Ce$_2$BeS$_4$ (cerium beryllium sulfide) (space group No. 11)
functional: r2SCAN
nearest neighbours (Be–S): 2.07 Å
nearest neighbours (Ce–S): 2.80 Å

intermetallic FeNiAu$_2$ (space group No. 99)
functional: r2SCAN
states at Fermi level with spin-orbit coupling: 0.45 per eV per atom